Simulation summary

Within r²SCAN, hexagonal MgWN2 (P-6m2) is found to have a bulk modulus of 276 GPa.